DFT results

scalar-relativistic r2SCAN predicts that the Ar–Sb pair (neutral atoms, isolated) (collision: head-on, energy: CM frame, electronic state: lowest found) (remark: not checked against measurements) has an internuclear separation at closest approach for E = 1 eV of 2.645 Å, an internuclear separation at closest approach for E = 3 eV of 2.166 Å, an internuclear separation at closest approach for E = 10 eV of 1.758 Å, an internuclear separation at closest approach for E = 30 eV of 1.455 Å, an internuclear separation at closest approach for E = 100 eV of 1.130 Å and an internuclear separation at closest approach for E = 300 eV of 0.843 Å.

scalar-relativistic r2SCAN predicts that the Rh–Tl pair (neutral atoms, isolated) (collision: head-on, energy: CM frame, electronic state: lowest found) (remark: not checked against measurements) has an internuclear separation at closest approach for E = 300 eV of 0.998 Å, an internuclear separation at closest approach for E = 1000 eV of 0.750 Å and an internuclear separation at closest approach for E = 3000 eV of 0.551 Å.

scalar-relativistic r2SCAN predicts that the Si–Br pair (neutral atoms, isolated) (collision: head-on, energy: CM frame, electronic state: lowest found) (remark: not checked against measurements) has an internuclear separation at closest approach for E = 1 eV of 1.676 Å, an internuclear separation at closest approach for E = 3 eV of 1.613 Å, an internuclear separation at closest approach for E = 10 eV of 1.470 Å, an internuclear separation at closest approach for E = 30 eV of 1.267 Å, an internuclear separation at closest approach for E = 100 eV of 0.979 Å and an internuclear separation at closest approach for E = 300 eV of 0.722 Å.

scalar-relativistic LDA predicts that the Al–Bi pair (neutral atoms, isolated) (collision: head-on, energy: CM frame, electronic state: lowest found) (remark: not checked against measurements) has an internuclear separation at closest approach for E = 300 eV of 0.827 Å, an internuclear separation at closest approach for E = 1000 eV of 0.582 Å and an internuclear separation at closest approach for E = 3000 eV of 0.4037 Å.

scalar-relativistic PBE0 predicts that the He–Fe pair (neutral atoms, isolated) (collision: head-on, energy: CM frame, electronic state: lowest found) (remark: not checked against measurements) has an internuclear separation at closest approach for E = 1 eV of 1.690 Å, an internuclear separation at closest approach for E = 3 eV of 1.298 Å, an internuclear separation at closest approach for E = 10 eV of 0.994 Å, an internuclear separation at closest approach for E = 30 eV of 0.765 Å, an internuclear separation at closest approach for E = 100 eV of 0.532 Å and an internuclear separation at closest approach for E = 300 eV of 0.3631 Å.

scalar-relativistic LDA gives the C–Tl pair (neutral atoms, isolated) (collision: head-on, energy: CM frame, electronic state: lowest found) (remark: not checked against measurements; lacks spin-orbit coupling, which matters here) an internuclear separation at closest approach for E = 1 eV of 1.561 Å, an internuclear separation at closest approach for E = 3 eV of 1.483 Å, an internuclear separation at closest approach for E = 10 eV of 1.327 Å, an internuclear separation at closest approach for E = 30 eV of 1.127 Å and an internuclear separation at closest approach for E = 100 eV of 0.881 Å.

scalar-relativistic MP2 gives an isolated pair of neutral O and Ne atoms (lowest electronic state found, head-on collision, by centre-of-mass energy) (remark: not checked against measurements) an internuclear separation at closest approach for E = 1000 eV of 0.2803 Å and an internuclear separation at closest approach for E = 3000 eV of 0.1554 Å.

scalar-relativistic MP2 gives the Sc–Br pair (neutral atoms, isolated) (collision: head-on, energy: CM frame, electronic state: lowest found) (remark: not checked against measurements) an internuclear separation at closest approach for E = 1 eV of 1.783 Å, an internuclear separation at closest approach for E = 3 eV of 1.715 Å, an internuclear separation at closest approach for E = 10 eV of 1.563 Å, an internuclear separation at closest approach for E = 30 eV of 1.345 Å, an internuclear separation at closest approach for E = 300 eV of 0.793 Å and an internuclear separation at closest approach for E = 1000 eV of 0.543 Å.

scalar-relativistic PBE0 gives the Ag–Re pair (neutral atoms, isolated) (collision: head-on, energy: CM frame, electronic state: lowest found) (remark: not checked against measurements) an internuclear separation at closest approach for E = 300 eV of 0.966 Å, an internuclear separation at closest approach for E = 1000 eV of 0.733 Å and an internuclear separation at closest approach for E = 3000 eV of 0.540 Å.

scalar-relativistic CCSD(T) predicts that the Be–Ga pair (neutral atoms, isolated) (collision: head-on, energy: CM frame, electronic state: lowest found) (remark: not checked against measurements) has an internuclear separation at closest approach for E = 1 eV of 1.806 Å, an internuclear separation at closest approach for E = 3 eV of 1.581 Å, an internuclear separation at closest approach for E = 10 eV of 1.269 Å, an internuclear separation at closest approach for E = 30 eV of 0.968 Å, an internuclear separation at closest approach for E = 100 eV of 0.692 Å and an internuclear separation at closest approach for E = 300 eV of 0.4927 Å.

scalar-relativistic CCSD(T) predicts that the Ar–Nb pair (neutral atoms, isolated) (collision: head-on, energy: CM frame, electronic state: lowest found) (remark: not checked against measurements) has an internuclear separation at closest approach for E = 1000 eV of 0.554 Å and an internuclear separation at closest approach for E = 3000 eV of 0.3788 Å.

scalar-relativistic LDA gives the Cr–Os pair (neutral atoms, isolated) (collision: head-on, energy: CM frame, electronic state: lowest found) (remark: not checked against measurements) an internuclear separation at closest approach for E = 300 eV of 0.841 Å, an internuclear separation at closest approach for E = 1000 eV of 0.635 Å and an internuclear separation at closest approach for E = 3000 eV of 0.4581 Å.

scalar-relativistic Hartree-Fock predicts that the F–Te pair (neutral atoms, isolated) (collision: head-on, energy: CM frame, electronic state: lowest found) (remark: not checked against measurements) has an internuclear separation at closest approach for E = 1000 eV of 0.4882 Å and an internuclear separation at closest approach for E = 3000 eV of 0.3198 Å.

scalar-relativistic LDA predicts that an isolated pair of neutral Li and Pb atoms (lowest electronic state found, head-on collision, by centre-of-mass energy) (remark: not checked against measurements; lacks spin-orbit coupling, which matters here) has an internuclear separation at closest approach for E = 1 eV of 1.776 Å, an internuclear separation at closest approach for E = 3 eV of 1.626 Å, an internuclear separation at closest approach for E = 10 eV of 1.346 Å, an internuclear separation at closest approach for E = 30 eV of 1.071 Å and an internuclear separation at closest approach for E = 100 eV of 0.795 Å.

scalar-relativistic CCSD(T) gives the Ti–Cr pair (neutral atoms, isolated) (collision: head-on, energy: CM frame, electronic state: lowest found) (remark: not checked against measurements) an internuclear separation at closest approach for E = 10 eV of 1.276 Å, an internuclear separation at closest approach for E = 30 eV of 1.104 Å, an internuclear separation at closest approach for E = 100 eV of 0.883 Å, an internuclear separation at closest approach for E = 300 eV of 0.690 Å, an internuclear separation at closest approach for E = 1000 eV of 0.500 Å and an internuclear separation at closest approach for E = 3000 eV of 0.3345 Å.

scalar-relativistic MP2 predicts that the Sr–Pb pair (neutral atoms, isolated) (collision: head-on, energy: CM frame, electronic state: lowest found) (remark: not checked against measurements) has an internuclear separation at closest approach for E = 300 eV of 0.989 Å, an internuclear separation at closest approach for E = 1000 eV of 0.734 Å and an internuclear separation at closest approach for E = 3000 eV of 0.531 Å.